Mg3Zn8Sn (P3m1), neutral Mg-on-Zn antisite (site 2 of 4), 36-atom cell, from the pure elements / HSE06 (remark: doubtful: it includes the strain energy of another functional's geometry) / formation energy 0.2 eV
SnPbSeTe (R-3m, No. 166), point defect Bi(Te) (next to 6 Pb), 1 in 8 / r²SCAN (remark: doubtful) / substitution energy 1.5 eV